{"compound": "rhombohedral Zr8C3N4", "space_group": "R-3m, no. 166", "method": "DFT (r2SCAN)", "density [g/cm³]": 6.82, "energy above competing phases [meV/atom]": 22, "cohesive energy [eV/atom]": 7.33, "states at Fermi level [per eV per atom]": 0.19}
{"compound": "rhombohedral Ti3MnSr4O12", "space_group": "R-3m, no. 166", "method": "r²SCAN+U", "density [g/cm³]": 5.26, "energy above competing phases [meV/atom]": 0}
{"compound": "monoclinic LuYO4", "space_group": "Cm, no. 8", "method": "DFT (r2SCAN)", "density [g/cm³]": 7.26, "energy above competing phases [meV/atom]": 17, "cohesive energy [eV/atom]": 6.51}
{"compound": "orthorhombic CoFeMg", "space_group": "Imma, no. 74", "method": "DFT (r2SCAN)", "density [g/cm³]": 5.54, "energy above competing phases [meV/atom]": 192, "cohesive energy [eV/atom]": 3.65, "states at Fermi level [per eV per atom]": 0.54}